{"compound": "CuGePSe", "space_group": "R3m, No. 160", "system": "(11-20) slab, 13.4 Å film", "method": "DFT-LDA", "DOS near EF (about ±0.2 eV) [states/eV per atom]": 0.197}
{"compound": "palladium tin telluride (Pd6SnTe2)", "space_group": "P-62m, No. 189", "method": "r2SCAN meta-GGA", "DOS near EF (about ±0.2 eV) [states/eV per atom]": 0.408}
{"compound": "YCu2Zn intermetallic", "space_group": "Pnma, No. 62", "system": "(100) slab, 10.2 Å film", "method": "DFT (PBEsol)", "DOS near EF (about ±0.2 eV) [states/eV per atom]": 0.458}
{"compound": "cobalt rhodium arsenide (CoRhAs2)", "space_group": "P21/m, No. 11", "system": "(010) slab, 5.3 Å film", "method": "DFT (PBEsol)", "remark": "doubtful", "DOS near EF (about ±0.2 eV) [states/eV per atom]": 0.755}
{"compound": "MgTm intermetallic", "space_group": "Pm-3m, No. 221", "method": "HSE06 hybrid DFT", "DOS near EF (about ±0.2 eV) [states/eV per atom]": 2.716, "spin polarization near the Fermi level [%]": -75.48, "largest single-site spin moment (m_max) [μ_B]": 1.537}
{"compound": "Ca5PdAg4", "space_group": "P4/mmm", "system": "(110) surface, 5.1 Å film", "method": "r2SCAN meta-GGA", "DOS near EF (about ±0.2 eV) [states/eV per atom]": 0.549}
{"compound": "PtZn3 intermetallic", "space_group": "Pmmn, No. 59", "system": "(100) slab, 4.4 Å film", "method": "optB88-vdW", "DOS near EF (about ±0.2 eV) [states/eV per atom]": 0.362}
{"compound": "silver tin antimonide (Ag4SnSb)", "space_group": "P4/mmm, No. 123", "system": "(110) slab, 10.5 Å film", "method": "r2SCAN+D3(BJ)", "DOS near EF (about ±0.2 eV) [states/eV per atom]": 0.279}
{"compound": "Zr2AuAg", "space_group": "P4/mmm", "system": "(110) surface, 4.3 Å film", "method": "r2SCAN+SOC", "DOS near EF (about ±0.2 eV) [states/eV per atom]": 1.266}
{"compound": "Mg2Sc2Co", "space_group": "I4/mmm", "system": "(001) surface, 10.0 Å film", "method": "DFT-LDA", "DOS near EF (about ±0.2 eV) [states/eV per atom]": 0.742, "largest single-site spin moment (m_max) [μ_B]": 0.000}
{"compound": "BaPb3 intermetallic", "space_group": "R-3m, No. 166", "system": "(0001) slab, 22.6 Å film", "method": "r2SCAN+rVV10", "DOS near EF (about ±0.2 eV) [states/eV per atom]": 0.455}
{"compound": "Au2Ag3 intermetallic", "space_group": "C2/m, No. 12", "method": "HSE06 hybrid DFT", "DOS near EF (about ±0.2 eV) [states/eV per atom]": 0.225}
{"compound": "Hf2ZrC2N", "space_group": "P-3m1, No. 164", "system": "(11-20) slab, 8.1 Å film", "method": "HSE06 hybrid DFT", "DOS near EF (about ±0.2 eV) [states/eV per atom]": 0.162}
{"compound": "Ca2RhZn3", "space_group": "P63/mmc", "system": "(10-10) surface, 4.6 Å film", "method": "HSE06 hybrid DFT", "DOS near EF (about ±0.2 eV) [states/eV per atom]": 0.469}
{"compound": "Zr6GeSb2", "space_group": "P-62m, No. 189", "method": "HSE06 hybrid DFT", "DOS near EF (about ±0.2 eV) [states/eV per atom]": 0.270}
{"compound": "Fe2CoNi3 intermetallic", "space_group": "P-3m1, No. 164", "method": "DFT-LDA", "DOS near EF (about ±0.2 eV) [states/eV per atom]": 1.172, "spin polarization near the Fermi level [%]": -46.15, "largest single-site spin moment (m_max) [μ_B]": 2.192}
{"compound": "Pt8Al intermetallic", "system": "(100) slab, about 8 Å thick ({110} on the underlying cubic axes)", "method": "DFT (PBEsol)", "DOS near EF (about ±0.2 eV) [states/eV per atom]": 1.239}
{"compound": "titanium tin nitride (Ti2SnN)", "space_group": "R3m, No. 160", "system": "(11-20) slab, 9.2 Å film", "method": "HSE12s", "DOS near EF (about ±0.2 eV) [states/eV per atom]": 0.379}
{"compound": "scandium tungsten carbide (Sc2W2C3)", "space_group": "C2/m, No. 12", "system": "(001) slab, 15.5 Å film", "method": "r2SCAN+SOC", "DOS near EF (about ±0.2 eV) [states/eV per atom]": 0.436}
{"compound": "BaMg2Au intermetallic", "system": "(001) slab, about 13 Å thick (on the ordered crystal's own axes)", "method": "HSEsol", "DOS near EF (about ±0.2 eV) [states/eV per atom]": 0.445}
{"compound": "FeRhNi2 intermetallic", "space_group": "I4/mmm, No. 139", "system": "(100) slab, 8.9 Å film", "method": "r2SCAN meta-GGA", "DOS near EF (about ±0.2 eV) [states/eV per atom]": 0.668, "spin polarization near the Fermi level [%]": -59.12, "largest single-site spin moment (m_max) [μ_B]": 3.369}
{"compound": "Ba6Pd2Zn", "space_group": "P-31m", "system": "(11-20) surface, 15.7 Å film", "method": "r2SCAN meta-GGA", "DOS near EF (about ±0.2 eV) [states/eV per atom]": 0.686}
{"compound": "calcium scandium oxide (Ca2ScO3)", "space_group": "Immm, No. 71", "method": "HSE06 hybrid DFT", "DOS near EF (about ±0.2 eV) [states/eV per atom]": 0.229}
{"compound": "RuNi2Cu2 intermetallic", "space_group": "R-3m, No. 166", "method": "DFT-LDA", "DOS near EF (about ±0.2 eV) [states/eV per atom]": 0.871}